Computed values

## PdPt2NiSi4 (Pm, monoclinic), +1.5% shear strain between [001] and [100]
PET-OMAD-S (machine-learned potential) results
energy relative to the unstrained cell: 1.026 meV/atom
shear stress: 1.535 GPa

## W2MoSi6 (C222, orthorhombic), +4.5% uniaxial strain along [100], other dimensions held
MACE-MPA-0 (machine-learned potential) results
energy relative to the unstrained cell: 38.54 meV/atom
uniaxial stress, positive in tension: 18.52 GPa

## wolframite-type zinc tungstate, +0.5% biaxial strain in the (001) plane
MACE-MPA-0 (machine-learned potential) results
energy relative to the unstrained cell: 0.358 meV/atom
mean in-plane stress, positive in tension: 0.972 GPa

## PdCo (P-3m1, trigonal), -1% biaxial strain in the (0001) plane
MEAM (force field) results
remark: not the ground state
energy relative to the unstrained cell: 2.976 meV/atom
mean in-plane stress, positive in tension: -3.755 GPa

## W2MoO9 (P-3m1, trigonal), +2.4% biaxial strain in the (0001) plane
PBE results
energy relative to the unstrained cell: 13.50 meV/atom
mean in-plane stress, positive in tension: 6.692 GPa

## PbSnSSe (R3m, rhombohedral), +0.8% biaxial strain in the (0001) plane
PBEsol results
energy relative to the unstrained cell: 0.737 meV/atom
mean in-plane stress, positive in tension: 0.623 GPa

## ordered Ga0.2Al0.8P (Imm2, orthorhombic), +1% uniaxial strain along [010], other dimensions held
GFN1-xTB (tight binding) results
energy relative to the unstrained cell: 0.832 meV/atom
uniaxial stress, positive in tension: 1.225 GPa

## CoNiSi2 (Pmn21, orthorhombic), +2% biaxial strain in the (001) plane
GFN1-xTB (tight binding) results
energy relative to the unstrained cell: 7.046 meV/atom
mean in-plane stress, positive in tension: 3.702 GPa

## ordered In0.5Ga1.5O3 (Cm, monoclinic), -2% uniaxial strain along [100]
PBE results
energy relative to the unstrained cell: 1.929 meV/atom
uniaxial stress, positive in tension: -2.462 GPa

## BFO (R3c, rhombohedral), +1% biaxial strain in the (0001) plane, other dimensions held
PBEsol results
remark: not the ground state; doubtful
energy relative to the unstrained cell: 1.887 meV/atom

## Sc3GaN4 (R-3m), -1.2% biaxial strain in the (0001) plane
MACE-MPA-0+D3(BJ) (machine-learned potential) results
energy relative to the unstrained cell: 5.098 meV/atom
mean in-plane stress, positive in tension: -6.504 GPa

## titanium orthosilicate (C2, monoclinic), -1% biaxial strain in the (001) plane
rigid-ion Morse (force field) results
energy relative to the unstrained cell: 1.025 meV/atom
mean in-plane stress, positive in tension: -0.778 GPa